First-principles data

- SiHN(CH3)2 adsorbed on the ScSi (010) face terminated by scandium and silicon (c axis shortest, b axis longest): rev-vdW-DF2 (remark: the program warned about an electronic state) d(N_ads–Sc_surf), shortest 2.34 Å, minimum Si-Si bond length between adsorbate and surface 2.35 Å, d(Si_ads–Sc_surf), shortest 2.91 Å, d(H_ads–Sc_surf), shortest 2.03 Å, longest C–N bond in the adsorbed species 1.48 Å, internal N-Si bond length of the adsorbate 1.92 Å